{"compound": "tetragonal K2 Ni1 Te4", "space_group": "I4/m", "method": "r²SCAN+rVV10", "calculated band gap [eV]": 0.00}
{"compound": "monoclinic Cd2 O7 V2", "space_group": "C2/m", "method": "r2SCAN meta-GGA", "E_form [eV atom⁻¹]": -2.17}
{"compound": "orthorhombic perovskite BaZrS3", "method": "r2SCAN meta-GGA", "calculated density [g cm⁻³]": 4.29, "formation energy with respect to competing phases [meV atom⁻¹]": -26, "cohesive energy Ec [eV atom⁻¹]": 5.46}
{"compound": "Hg2Mo2O7", "space_group": "P-1", "method": "r²SCAN with independent particles and HSE06's gap, where absorption reaches 1 per μm", "remark": "by direct transitions alone, 0.31 eV above the indirect gap", "absorption onset (α = 1 μm⁻¹) [eV]": 3.53}
{"compound": "2H-TaS2", "space_group": "P63/mmc", "method": "r²SCAN+rVV10", "magnetization M [Bohr magnetons per atom]": 0.00}
{"compound": "CsTl(NO3)2", "space_group": "R3m", "method": "r2SCAN meta-GGA", "ε∞": 2.55, "lowest zone-centre optical mode frequency [1/cm]": 39, "highest optical phonon frequency for q → 0 including the nonanalytic term [1/cm]": 1428}
{"compound": "trigonal C3 Cl2 Nb6 P2", "space_group": "P-3m1", "method": "r²SCAN+rVV10", "E_form [eV atom⁻¹]": -1.03}
{"compound": "tetragonal La1 Pt3 Si1", "space_group": "P4mm", "method": "r2SCAN meta-GGA", "magnetization M [Bohr magnetons per atom]": 0.00}
{"compound": "cubic F6 Tl3 Y1", "space_group": "Fm-3m", "method": "HSE06 hybrid DFT", "mean atomic volume [Å^3/atom]": 22.3}
{"compound": "Rb4Be3P3Br", "space_group": "P-6m2", "method": "r²SCAN+rVV10, an upper bound", "stabilisation energy of the polar phase relative to the non-polar reference [meV atom⁻¹]": 0.0, "polarisation reversal barrier [meV atom⁻¹]": 0.0}
{"compound": "rhombohedral Li2 P3 Zr2", "space_group": "R-3m", "method": "r2SCAN meta-GGA", "magnetization M [Bohr magnetons per atom]": 0.00}
{"compound": "orthorhombic Ga2 O4 Zn1", "space_group": "Imma", "method": "r2SCAN meta-GGA", "conduction-band density of states effective mass [m0]": 0.26, "lightest principal electron mass [m0]": 0.25, "largest principal value of the conduction-band effective mass tensor [m0]": 0.27, "energy of the next band above the CBM at the same k-point, relative to the CBM [eV]": 2.81, "density of states effective mass of holes mdh [m0]": 7.23, "minimum eigenvalue of the hole effective-mass tensor [m0]": 0.84}
{"compound": "trigonal Cs1 F3 O1 Ti1", "space_group": "P31m", "method": "r2SCAN meta-GGA", "calculated density [g cm⁻³]": 4.05, "formation energy with respect to competing phases [meV atom⁻¹]": 58, "cohesive energy Ec [eV atom⁻¹]": 5.24}
{"compound": "hexagonal Ag1 C1 F1 Hg1 O3", "space_group": "P-6", "method": "r2SCAN meta-GGA", "mean atomic volume [Å^3/atom]": 14.1}
{"compound": "orthorhombic Na1 O3 Rb1 Si1", "space_group": "Aea2", "method": "r2SCAN meta-GGA", "mean atomic volume [Å^3/atom]": 16.6}
{"compound": "NaAlSnS4", "space_group": "I-4", "method": "DFT-LDA", "E_form [eV atom⁻¹]": -0.84}